First-principles data

* a-InGaZnO4, O atom (bonded to 1 In, 1 Ga and 1 Zn at 1.79 to 2.16 Å), pristine structure from quench run 5: r2SCAN meta-GGA (remark: such values missed their lab check; a learned potential made the glass) quadrupole coupling C_Q of ¹⁷O 4.93 MHz, field-gradient asymmetry η 0.47